Calculated properties

WC run on Ga2AlAs3 (space group P21), neutral Al vacancy, 24-atom cell, from the pure elements (remark: doubtful: it includes the strain energy of another functional's geometry) finished: formation energy = 3.60 eV
SevenNet-0 (machine-learned potential) run on ordered AlP0.4As0.6 (space group R3m) finished: lowest optical phonon at the zone centre (negative if imaginary) = 56.85 cm⁻¹